A Zn atom (neighbours O at 1.87 and 1.98 Å; H at 1.59 Å; nearest metal Zn at 2.64 Å; 1.59 Å from the defect) at an O vacancy holding one H (charge -1; as H on metal; the missing O was bonded to 1 Ga and 2 Zn; nearest metals Zn at 1.2 Å, Zn at 1.8 Å, Ga at 1.9 Å, Zn at 3.3 Å and Ga at 3.8 Å) in amorphous InGaZnO4 of low density (5.53 g/cm³) was studied in DFT (r2SCAN) (remark: such values missed their lab check; a learned potential made the glass; it may ionize in a larger cell; metals trap two of the electrons, and in HSE06 such forms are almost never as stable as charge +1), where its ⁶⁷Zn quadrupole coupling C_Q (eQV_zz/h) equals 46.4 MHz and its asymmetry ηQ of the quadrupole coupling tensor equals 0.70.
A Zn atom (bonded to 4 O at 1.88 to 2.11 Å) in amorphous In-Zn-O with In:Zn = 1:5 (defect-free, melt-quenched sample 6) was studied in DFT (r2SCAN) (remark: such values missed their lab check; a learned potential made the glass), where its ⁶⁷Zn quadrupole coupling C_Q (eQV_zz/h) equals -23.2 MHz and its asymmetry ηQ of the quadrupole coupling tensor equals 0.71.